Calculated properties

With r2SCAN, we obtain for neutral interstitial potassium (K(i)) in monoclinic KGeF2Cl (space group P21/m) (40-atom host supercell) a largest shift of a host atom of 1.140 Å.